DFT results

r2SCAN meta-GGA predicts that an O atom (bonded to 1 In, 1 Ga and 1 Zn; 2.14 Å from the defect) at interstitial H (charge +1; as a hydroxyl; nearest metals In at 2.8 Å, Zn at 2.9 Å, In at 3.0 Å, Zn at 3.0 Å and In at 3.1 Å) in amorphous InGaZnO4 with a low mass density of 5.24 g cm⁻³ (remark: such values missed their lab check; a learned potential made the glass; includes a lasting rearrangement of the glass) has a quadrupole coupling C_Q of ¹⁷O of 4.82 MHz and a field-gradient asymmetry η of 0.67.

r2SCAN+rVV10 gives a Hf atom (in C8H21HfN2O; bonded to 2 N and O, and to 2 O of the surface) of the adsorbed product of the step O-Hf(NEt2)3* + H2O → O-Hf(NEt2)2(OH)* + HNEt2 (earlier: Hf(NEt2)4 binds at O-H and loses NEt2 as HNEt2) on hydroxylated monoclinic HfO2(-111), with 2.3 terminal OH and 2.3 bridging OH per nm² (coverage 0.76 per nm²) (remark: the product may have lower forms) a shortest bond length Hf-N of 2.05 Å, a longest bond length Hf-N of 2.19 Å, a bond length Hf-O of 2.06 Å, a shortest bond length Hf-O (to the surface) of 1.92 Å, a longest bond length Hf-O (to the surface) of 2.20 Å and a height above the adsorbate-free surface's top heavy atom of 0.8 Å.

RPBE on r2SCAN geometries predicts that the intrinsic superlattice stacking fault (S-ISF) on (111) in AlTi (P4/mmm) (displacement 1/6[11-2], 3% out-of-plane compression, constant-stress work term included) (remark: the same calculation in r2SCAN missed its lab check) has a fault energy of 143 mJ/m².

LC-ωPBE-D3(BJ)/SMD//B3LYP-D4 predicts that the aqueous cleavage of the Si-O bond of Si(OH)2-O in the ring Si(OH)2O(SiH2O) (a cluster model of strained SiO2) by acid hydrolysis with H3O⁺ (microsolvated by 3 extra waters, 1 mol/L etchant, associative route, not the most favorable path found) (remark: this method missed its lab check; probably too high, as the hydronium must stay beside the bond) has a Gibbs energy barrier at 25 °C (largest rise from the reactants or any minimum reached first) of 52.3 kJ/mol.

rev-vdW-DF2 gives the band of the C-C stretch of CH bonded to two C (mixed with the bend of CH bonded to two C; the highest in wavenumber of 4 such; 2 modes per cell) at the reacting site after the step O-H* + SiPh(OMe)3 → O-SiPh(OMe)2* + MeOH on amorphous SiO2 with 4.1 OH/nm² (supercell cross-section 1.5 nm²) (remark: one small patch, and a learned potential made the glass; the product may have lower forms) a mean length of the stretching bonds of 1.399 Å.

r2SCAN-D4//ωB97X-D3(BJ) gives the gas-phase dissociative electron attachment e⁻ + MoF5Cl → MoF5⁻ + Cl (remark: not checked against measurements) a thermochemical threshold energy at 0 K of -0.36 eV.

r2SCAN+rVV10 gives one H2 molecule in a-C:H with 36 at.% H (modeled as C96H54) (at one cell's bottleneck, in a ring of 21 C atoms, centred 1.46 Å from the nearest atom of the undisturbed glass, closest contact H to H 1.82 Å, at the transition state) (remark: the glass is a bond-switching model) a Bader charge of the molecule of -0.01 e, a bond length in the molecule of 0.739 Å, a largest displacement of an atom of the glass of 0.44 Å and a strain energy of the glass of 0.19 eV.

RPBE//rev-vdW-DF2 predicts that CH3NC(CH3)NCH* + O* → CH3NC(CH3)NC* + OH* on Cu(111) has an activation barrier from the separately adsorbed reactants of 0.62 eV.

r2SCAN+rVV10 predicts that S/Al(110) with 1.1 S atoms nm⁻² adsorbed on the originally clean surface (0.90 nm^2 surface supercell) has a mean Bader charge before the modification (surface Al bonded to 1 S of the added atoms) of -0.07 e, a mean Bader charge after the modification (surface Al bonded to 1 S of the added atoms) of 0.67 e, a mean length of the intact back bonds to Al before the modification (surface Al bonded to 1 S of the added atoms) of 2.789 Å and a mean length of the intact back bonds to Al after the modification (surface Al bonded to 1 S of the added atoms) of 2.843 Å.

transition-state theory on r2SCAN+rVV10 gives the reaction Hf(OiPr)4 → Hf(OiPr)3* + OiPr* (Hf(OiPr)4 = tetraisopropoxohafnium) on Ru (0001), bare (at a gas pressure of 10 Pa, in a 1.57 nm² simulation cell) (remark: this method missed its lab check on sticking probabilities; the product can fall back, so it assumes a further step that takes 1 s; the saddle may be that of another motion) a log10 of the net rate per site in s⁻¹, ignoring competing reactions (150 °C) of -0.7, a log10 of the net rate per site in s⁻¹, ignoring competing reactions (250 °C) of -0.3, a log10 of the net rate per site in s⁻¹, ignoring competing reactions (350 °C) of -0.1 and a log10 of the net rate per site in s⁻¹, ignoring competing reactions (450 °C) of 0.1.

r2SCAN meta-GGA predicts that an O–vacancy defect pair (O_P–V_In) in ZB InP (charge -2, atom: P with 3 In at 2.52 to 2.53 Å, 2.2 Å from the defect) has a Bader charge of P (ground state) of -0.68 e and a change in the Bader charge of P (from the perfect crystal) of 0.14 e.

r2SCAN meta-GGA predicts that an O atom (bonded to 3 In; to 4 In without the defect; 3.95 Å from the defect) at an O vacancy (charge 0; the missing O was bonded to 2 In and 2 Ga; nearest metals In at 1.9 Å, Ga at 2.2 Å, In at 2.3 Å, Ga at 2.4 Å and In at 2.9 Å) in amorphous mixed oxide of indium, gallium and zinc in the atomic proportions 3:2:1 (remark: not checked against measurements; a learned potential made the glass; with the core hole its sign may differ) has an initial-state O 1s binding-energy shift (relative to its element's mean in the defect-free film) of -0.36 eV and an initial-state O 1s binding-energy shift (relative to the same atom without the defect) of -0.23 eV.

transition-state theory on r2SCAN+rVV10 gives the reaction Mg(C5H5)2(g) + H* → MgC5H5* + C5H6(g) (exchange with a surface group; the molecule's C atom bonds to the surface group's H atom, and the rest of the molecule stays on the surface) at a surface Ga atom on hydrogen-covered GaN(0001) (three-quarters of the surface atoms H-terminated, A = 1.05 nm² per cell) (remark: not checked against measurements; crowded by its periodic images; other bonds change too; the products lie above the transition state) a log10 of the rate constant of crossing the barrier in s⁻¹ (from the adsorbed state, 700 °C) of 5.4, a log10 of the rate constant of crossing the barrier in s⁻¹ (from the adsorbed state, 900 °C) of 6.6 and a log10 of the rate constant of crossing the barrier in s⁻¹ (from the adsorbed state, 1100 °C) of 7.5.

HSE06 on r2SCAN geometries gives a Ga atom (bonded to 4 O; to 5 O without the defect; 2.60 Å from the defect) at an O vacancy (charge 0; the missing O was bonded to 1 Ga and 3 Zn; nearest metals Zn at 1.5 Å, Zn at 1.6 Å, Zn at 1.9 Å, Ga at 2.6 Å and Zn at 3.1 Å) in amorphous mixed oxide of indium, gallium and zinc in the atomic proportions 1:3:6 (remark: such values missed their lab check; a learned potential made the glass; includes a lasting rearrangement of the glass) a quadrupole coupling C_Q of ⁷¹Ga of 27.2 MHz.

CCSD(T)//ωB97X-D3(BJ) predicts that the electron-attachment-induced fragmentation of vapor-phase SeOBr2 into SeOBr⁻ and neutral Br (remark: not checked against measurements; a ground state's spin is unsure) has a thermochemical threshold energy at 0 K of -0.58 eV.

r2SCAN+rVV10//rev-vdW-DF2 gives BH2 adsorbed on B-precovered Ir(111) with 21.3 B atoms per nm² (cell cross-section 1.03 nm^2) (remark: the same calculation in rev-vdW-DF2 missed its lab check on clean surfaces; the search may have missed a lower arrangement of the layer) a formation energy (against BH3(g) and H2(g)) of -2.25 eV and a change in adsorption energy from the clean surface (positive if weaker) of 0.37 eV.

LDA on r2SCAN+rVV10 geometries gives a shorted capacitor of tetragonal (P4mm) KNbO3 (001) between Al(001) electrodes (16 cation planes thick, ending in NbO2 below and KO above, fcc Al strained to fit the film, abrupt single-domain model, at the top electrode) (remark: the same calculation in r2SCAN+rVV10 missed its lab check; an electrode reconstructed; sensitive to the k-mesh; carriers spilled into the film in r2SCAN+rVV10, so barriers and fields reflect a pinned band edge, not the interface; includes any change in the interface's bonding) a change in the electron barrier on polarization switching (pointing away from the electrode minus toward it) of 0.23 eV.

ωB97M-V//ωB97X-D3(BJ) predicts that gaseous Hf(OH) (name: hydroxohafnium) (remark: not checked against measurements; an electronic state is unsure; more diffuse functions might bind the anion more; the ion is at best metastable) has an adiabatic electron affinity of -0.16 eV.

LAK + Landauer transport gives the Σ9 (114)[1-10] symmetric tilt grain boundary in fluorite NiSi2 (remark: the same calculation in r2SCAN missed its lab check on pure metals' clean boundaries; a lower structure may exist) a specific resistance of 4.92 fΩ m², a mean electron reflection probability of 71.5 % and a Landauer conductance per area of 0.1455 ×10¹⁵ S/m².

harmonic transition-state theory on optB88-vdW//rev-vdW-DF2 gives splitting of chemisorbed HBr into bromine and hydrogen adatoms on Mo(110) pre-covered by bromine at 6.2 atoms/nm² (cell cross-section 1.12 nm^2) (remark: the same calculation in rev-vdW-DF2 missed its lab check on clean surfaces' barriers; the saddle is mainly another motion than the bond's breaking) a log10 of the forward rate constant in s⁻¹ (200 °C) of 12.9, a log10 of the forward rate constant in s⁻¹ (300 °C) of 13.0, a log10 of the forward rate constant in s⁻¹ (400 °C) of 13.1 and a log10 of the backward rate constant in s⁻¹ (300 °C, per site at unit coverages) of -5.1.

rev-vdW-DF2 gives the CH3CH2CH2C/TiSi2(021) adsorption system (C49 phase, Si outermost layer, axes ordered a < c < b) a net Bader charge on the adsorbate of -1.72 e, a work function change on adsorption (one adsorbate per 1.36 nm²) of -0.32 eV and a highest harmonic wavenumber of the adsorbate of 3013 cm-1.

rev-vdW-DF2 predicts that an ordered monolayer of the phosphonic acid C18H39O3P (R-PO(OH)2 → RPO3H* + H*, R = octadecyl, H* on a surface anion) on clean monoclinic ZrO2(-111) (molecular coverage 4.51 nm⁻², 2 per periodic cell) (remark: this kind of calculation missed its lab check; a proton has passed between the heads, so the equation gives their average form) has a monolayer thickness (from the uncoated surface's top atom to the molecules', not counting H) of 20.4 Å.

rev-vdW-DF2 + harmonic transition-state theory predicts that near-surface diffusion of Si deeper into Al/Ni-terminated NiAl(110) (1.4 Si atoms/nm², from its most stable site on the surface to that 2.15 to 4.3 Å deep) (remark: not checked against measurements) has a log10 of the rate constant in s⁻¹ (200 °C) of -30.0, a log10 of the rate constant in s⁻¹ (300 °C) of -22.7 and a log10 of the rate constant in s⁻¹ (400 °C) of -17.5.

rev-vdW-DF2//r2SCAN+rVV10 predicts that the reaction O-[C6H11]* + MoCl5 → O-MoCl4* + [C6H11]Cl at a full inhibitor layer of 3-hexyne (bound by hexyne + H* → C6H11*; 2.7 per nm²), less one molecule per cell, on amorphous TiO2 with 4.1 OH/nm² (simulation cell cross-section 1.46 nm²) (remark: not checked against measurements; one patch of a glass that a learned potential made) has a reaction energy (from the separated reactants to the adsorbed products) of -1.29 eV.